{"formula": "PdAu4In", "sg": "C2/m", "xc": "DFT-r2SCAN", "Pd-4d N(EF) per eV per Pd atom": 0.29, "Au-5d N(EF) per eV per Au atom": 0.091, "In-5s N(EF) per eV per In atom": 0.13, "In-5p N(EF) per eV per In atom": 0.41}
{"formula": "Fe₇GaN₂", "sg": "Fm3̄m", "xc": "DFT-r2SCAN", "Fe-3d N(EF) per eV per Fe atom": 0.78, "Ga-4s N(EF) per eV per Ga atom": 0.089, "Ga-4p N(EF) per eV per Ga atom": 0.074, "N-2p N(EF) per eV per N atom": 0.086}
{"formula": "Ag₉Ge₂IO₈", "sg": "C2/m", "xc": "DFT-r2SCAN", "Ag-4d N(EF) per eV per Ag atom": 0.041, "Ge-4s N(EF) per eV per Ge atom": 0.001, "Ge-4p N(EF) per eV per Ge atom": 0.002, "O-2p N(EF) per eV per O atom": 0.032, "I-5p N(EF) per eV per I atom": 0.17}
{"formula": "CaMg3Au", "sg": "P21/m", "xc": "DFT-r2SCAN", "Ca-3d N(EF) per eV per Ca atom": 0.63, "Au-5d N(EF) per eV per Au atom": 0.037}